Calculated properties

Hf3AlP (space group Cmcm) by LDA (remark: doubtful: it includes the strain energy of another functional's geometry) => heat of formation -0.7 eV atom⁻¹
GaAl2C (space group R-3m) by LDA (remark: doubtful: it includes the strain energy of another functional's geometry) => heat of formation 0.0 eV atom⁻¹
Sn4HfZr3S12 (space group Pm) by LDA (remark: doubtful: it includes the strain energy of another functional's geometry) => heat of formation -1.3 eV atom⁻¹
Pb3Nb2SnO9 (space group P-3m1) by r²SCAN => heat of formation -1.9 eV atom⁻¹
GeSc4STe6 (space group P-3m1) by LDA (remark: doubtful: it includes the strain energy of another functional's geometry) => heat of formation -1.1 eV atom⁻¹
HfZr2C2 (space group Immm) by HSE => heat of formation -0.9 eV atom⁻¹
Ti3Pt (space group Pm-3m) by rMS-RPBEl => heat of formation -0.5 eV atom⁻¹
cadmium indium selenide (CdIn2Se4) (space group P-42m) by HSE => heat of formation -0.7 eV atom⁻¹
Ba2AlBi5 (space group I4mm) by GAM (remark: doubtful: it includes the strain energy of another functional's geometry) => heat of formation -0.1 eV atom⁻¹
AlPO4 (space group P6422) by r²SCAN => heat of formation -2.9 eV atom⁻¹ [lab value: AlPO4 (phase not stated): formation enthalpy -1733.8 kJ/mol (single crystal, 298 K)]
Hf10Ga6N (space group P-31m) by PET-MAD-S 1.6 (machine-learned potential) => heat of formation -0.7 eV atom⁻¹
Mg5SSeTe3 (space group R3m) by GGA-PBEsol => heat of formation -1.0 eV atom⁻¹